{"formula": "Zr2Te3", "sg": "C2/c, #15", "xc": "r2SCAN+rVV10", "⟨q_Bader⟩(Zr) [e]": 1.61, "⟨q_Bader⟩(Te) [e]": -1.07}